DFT results

Hf5Mn4Cu (space group P4/mmm) (-1.2% uniaxial strain along [110]) was studied in PBEsol, where its cell length a equals 3.122 Å, its lattice parameter c equals 15.84 Å, its density equals 12.65 g/cm^3, its mean nearest-neighbour distance equals 2.679 Å, its smallest first-neighbour distance of manganese equals 2.639 Å and its first-shell Mn bond distance (max.) equals 2.738 Å.
Measurements on unstrained GaAgS2 (chalcopyrite, I-42d) find a refractive index of 2.32. tetragonal GaAgS₂ (+3.6% (100) biaxial strain) was studied in r²SCAN0, where its strong-absorption onset (α = 10 μm⁻¹) equals 4.133 eV, its reflectivity at 589 nm equals 16.70 %, its refractive index n (λ = 589 nm) equals 2.382, its extinction coefficient at 589 nm equals 0.000, its refractive index n (λ = 193 nm) equals 2.740 and its extinction coefficient at 193 nm equals 0.991.